Task: estimate the r2SCAN result for a (11-20)-oriented RuPt surface (P-6m2) (5.5 Å slab).
Answer: work function φ 4.96 eV